First-principles data

Compound  System  Functional  Cleavage energy E_cl [J/m^2]
tetragonal SnBaF4  nanosheet, 1 layer  PET-MAD-S 1.6+D3(BJ) (machine-learned potential)  0.31